{"compound": "CdHg₂Te₃", "space_group": "#44", "system": "-1.2% biaxial strain parallel to (001)", "method": "PBEsol", "longest Cd–X distance (X = first-shell neighbor) [angstrom]": 2.809, "out-of-plane strain ε_⊥ for the (001) orientation [%]": 1.659}
{"compound": "InN₄Sc₂Y", "space_group": "#119", "method": "LDA", "remark": "without LO-TO splitting", "highest Γ-point phonon frequency [cm⁻¹]": 522}